First-principles data

* interstitial O in non-crystalline In-Ga oxide of metal ratio In:Ga = 1:2, where the defect of charge 0 is a peroxide species, first O coordinated to Ga at 1.93 Å and In at 2.58 Å, second to In at 2.09 and 2.22 Å: HSE06 (remark: a learned potential made the glass; not checked against measurements, and a related check on crystals missed; a single hole may be bound too weakly; one site in one model) E$_{c}$ − ε(0/1−) 0.51 eV, E$_{c}$ − ε(1−/2−) 1.53 eV, ε(0/1−) − E$_{v}$ 2.25 eV, ε(1−/2−) − E$_{v}$ 1.23 eV
* amorphous Al2O3 between TiN(001) electrodes with 5.2 more O per nm², N atom (bonded to 6 Ti at 1.97 to 2.55 Å; 2.2 Å from the defect's centre; 1.9 Å into the electrode from the electrode's outer plane) at interstitial O (3.2 Å into the electrode from the electrode's outer plane) in a stack: r2SCAN ΔSCF (remark: atoms' shifts narrowly missed their lab check; one small model of the interface; the stack has a lower, rebuilt form) N 1s chemical shift relative to the same atom in the absence of the defect -0.71 eV
* vacancy of Zr in free-standing monolayer ZrNCl (β): r2SCAN+rVV10 + SOC (remark: such values missed their lab check) ε(0/1−) − E$_{v}$ 1.31 eV, E$_{c}$ − ε(0/1−) 0.89 eV, vacuum-referenced (0/-1) charge transition level -5.64 eV, ε(1−/2−) − E$_{v}$ 1.98 eV, E$_{c}$ − ε(1−/2−) 0.21 eV, vacuum-referenced (-1/-2) charge transition level -4.97 eV
* one added water molecule (whole or as two hydroxyls) in amorphous In-Ga-Zn oxide (In:Ga:Zn = 2:1:2), mean over sites beside voids: HSE06 (remark: a learned potential made the glass; not checked against measurements, and a related check on crystals missed) energy of two hydroxyls relative to the intact molecule -0.20 eV
* thermal ALD of Ir on Ir(111) from IrH(CO)4, then N2O, doses: 10 Pa for 2 s then 100 Pa for 10 s, with 5 s purges: a mean-field microkinetic model on r2SCAN+rVV10//rev-vdW-DF2 (worse than guessing on published processes) (remark: this model missed its lab check; the model has no sink for the precursor's carbon, so any that stays limits growth) low-temperature edge of the ALD window for temperatures scanned from 50 to 400 °C 50 °C
* gaseous Te(OH)(OEt), name: ethoxo(hydroxo)tellurium: r2SCAN-D4//ωB97X-D3(BJ) (remark: not checked against measurements) IE_v 8.16 eV, adiabatic ionisation energy 7.83 eV, AEA 1.26 eV, vertical detachment energy of the anion 2.51 eV
* ReO3Me adsorbed on bare Cu(111), non-dissociative adsorption, θ = 1.14 nm⁻²: r2SCAN+rVV10 shortest interfacial Re-Cu bond, adsorbate Re to substrate Cu 2.56 Å, shortest interfacial O-Cu bond, adsorbate O to substrate Cu 2.00 Å, maximum change in Re–O bond length upon adsorption 0.255 Å, maximum change in Re–C bond length upon adsorption 0.025 Å, maximum change in C–H bond length upon adsorption -0.001 Å
* p(2×2) asymmetric-dimer reconstruction of clean Si(100), Br atom (in Br3Si; bonded to Si; one of 3 alike) of reacted SiBr4 (split into Br3Si (on Si) and Br (on Si)), at a coverage of 0.85/nm²: PBEsol ΔSCF on r2SCAN+rVV10 geometries (remark: not checked against measurements; other products may be lower) Br 3d5/2 binding energy minus that of Br bonded to Si in gaseous SiBr$_{4}$ -1.73 eV
* pair of neutral As and La atoms in vacuum, ΔE = E$_{pair}$ − ΣE_atom, lowest electronic state identified: scalar-relativistic CCSD(T) (remark: not checked against measurements) interaction potential at an internuclear distance of 0.9 Å 334.0 eV, interaction potential at an internuclear distance of 1 Å 217.9 eV, interaction potential at an internuclear distance of 1.1 Å 146.5 eV, interaction potential at an internuclear distance of 1.2 Å 99.55 eV, interaction potential at an internuclear distance of 1.3 Å 67.52 eV, interaction potential at an internuclear distance of 1.4 Å 45.24 eV
* C$_{2}$H$_{4}$ on an initially clean (100) surface of TiN, non-dissociative adsorption, θ = 0.86 nm⁻²: r2SCAN+rVV10 E$_{def}$,surf 0.09 eV, ΔE$_{def}$ of the adsorbate 0.02 eV, interaction energy between the distorted adsorbate and distorted surface -0.65 eV, ΔE$_{c}$,nl on adsorption (nonlocal dispersion term) -0.23 eV, change in zero-point vibrational energy on adsorption 0.04 eV, harmonic wavenumber of the highest-frequency adsorbate mode 3225 cm^-1
* thermal ALD of IrSi on Si-terminated IrSi(011) (axes b < a < c) from Ir(acac)3, then SiHCl3, then H2, doses: 10 Pa for 2 s then 100 Pa for 10 s then 100 Pa for 10 s, with 5 s purges, acac: acetylacetonate: a mean-field microkinetic model on RPBE//rev-vdW-DF2 (worse than guessing on published processes) (remark: this model missed its lab check; growth from the precursor alone may be false; the model has no sink for the precursor's carbon, so any that stays limits growth; some by-products' volatility is assumed; no growth of IrSi; that may be false, as this functional puts deposition too far uphill; not yet steady) net Ir gain per ALD cycle at a substrate temperature of 300 °C 0.00 atoms/nm², net Si gain per ALD cycle at a substrate temperature of 300 °C 0.0080 atoms/nm², net Ir gain per ALD cycle at a substrate temperature of 400 °C 0.00 atoms/nm², net Si gain per ALD cycle at a substrate temperature of 400 °C 0.013 atoms/nm²
* surface step Al(CH$_{3}$)$_{3}$* + RhF$_{6}$* → Al(CH$_{3}$)$_{3}$F* + RhF$_{5}$* on the Al/Rh-terminated (110) face of RhAl: optB88-vdW//rev-vdW-DF2 (remark: this method puts whole depositions too far uphill) energy change of the surface reaction, each species adsorbed on its own -3.64 eV
* gas-phase reaction Mn(guan)2 → Mn(guan) + guan, guan: N,N'-diisopropyl-2-dimethylamidoguanidinato: a collision-limit estimate on ωB97M-V//PBE0-D3(BJ) (remark: not checked against measurements) upper limit of log10 k∞ (k∞ in s⁻¹) at 200 °C -22.5, upper limit of log10 k∞ (k∞ in s⁻¹) at 300 °C -14.8, upper limit of log10 k∞ (k∞ in s⁻¹) at 400 °C -9.3
* (110)-oriented Si with an otherwise H-saturated surface, reaction SiH2CH3* + H* → SiH2* + CH4(g) (elimination from an adsorbed fragment; the group's CH3 leaves with the other site's H) at two bonded surface atoms (Ge-SiH2CH3 and Ge-H), slab area 1.25 nm² per cell: r2SCAN+rVV10 (remark: not checked against measurements) reaction energy (to the separated products, at the best site found) 1.30 eV
* gas-phase dissociation NMe2 → MeN=CH2 + H, parent molecule: dimethylaminyl radical: r2SCAN-D4//ωB97X-D3(BJ) (remark: not checked against measurements) energy required to break the bond at T = 0 K 1.65 eV
* antiparallel two-layer stack with ZrSe$_{2}$ below, SnSe$_{2}$ above and atomic planes ordered AbC BaC from the bottom up, stacking order: bottom → top, anions: uppercase, in-plane lattices: strained to match: rev-vdW-DF2 (remark: not checked against measurements; sensitive to the choice of valence shells) relative stacking energy (AbC AcB set to zero) 15.72 meV per unit cell, vdW gap d$_{vdW}$ (atomic plane to atomic plane) 3.086 Å
* initially bare Ni(111), after adsorbing 6.4 H per nm², 0.62 nm² cell: r2SCAN+rVV10 average Bader partial charge on added H in an fcc hollow with 3-fold Ni coordination -0.29 e, average distance between an added H atom in an fcc hollow and its 3 bonded Ni neighbors 1.695 Å
* supported Mo_5 cluster on 1L HfS$_{2}$ (1T polytype), most stable structure located, not reacted with the substrate: PBEsol (remark: the same calculation in r2SCAN+rVV10 missed its lab check; rests on an intact structure that is metastable against reacting with the surface; the flat form isn't level) per-atom dissociation energy of the supported cluster into isolated adatoms 0.29 eV, energy to remove one atom from the cluster as an isolated adatom 0.16 eV, formation energy per atom relative to the bulk metal 2.19 eV, binding energy per atom relative to free atoms (positive = bound) 4.93 eV, ΔE of fission into supported clusters of size 3 and 2 2.61 eV
* cyclo[CH$_{2}$CH$_{2}$CH$_{2}$CH$_{2}$CH$_{2}$CH$_{2}$](ads) on Ru(10$\bar{1}$1): detailed balance with unit sticking on rev-vdW-DF2 (remark: this method missed its lab check on binding energies) base-10 logarithm of the desorption rate constant in s⁻¹ at 200 °C 7.7, base-10 logarithm of the desorption rate constant in s⁻¹ at 300 °C 9.0, base-10 logarithm of the desorption rate constant in s⁻¹ at 400 °C 9.9
* pair of neutral Na and Ru atoms in vacuum, lowest state found, head-on (180° c.m. scattering), c.m. energies: scalar-relativistic MP2 (remark: not checked against measurements) turning-point distance for a collision energy of 1000 eV 0.4925 Å, turning-point distance for a collision energy of 3000 eV 0.3241 Å
* Pca2₁ HfO$_{2}$ with 6.25% Ce on the cation sites, fully relaxed, one Hf$_{30}$Ce$_{2}$O$_{64}$ SQS, uniform shift-across (SA) switching path through Pbcm, O passing through the cation planes: PBEsol (remark: the same calculation in r2SCAN+rVV10 missed its lab check; real films switch at far lower fields) forward-switching intrinsic E$_{c}$, from the steepest gradient of the energy–polarization path 18.8 MV/cm, E$_{c}$,int from the path's maximum slope, backward direction 18.8 MV/cm
* a-InGaO (In:Ga = 3:1), In atom (bonded to 6 O at 2.08 to 2.46 Å), sample 2, generated by quenching, no defect introduced: r2SCAN with semicore states (remark: such values missed their lab check, which had only other elements; a learned potential made the glass) C_Q(¹¹⁵In) -267 MHz
* gaseous Zr(NCO)(OMe)3, name: (isocyanato)trimethoxozirconium: ωB97M-V without VV10//ωB97X-D3(BJ) (remark: not checked against measurements) rotationally averaged electronic polarisability in the static limit 17.6 Å^3
* WF6 adsorbed on bare α-Al2O3(0001), coverage 0.73 per nm², intact: r2SCAN+rVV10 (remark: not checked against measurements; partly dissociated, with a bond stretched by over 18%; at best metastable, as a reacted form is lower in r2SCAN+rVV10; a bond of the surface opens) adsorption energy, defined as E(adsorbate/surface) − E(surface) − E(free adsorbate) -2.20 eV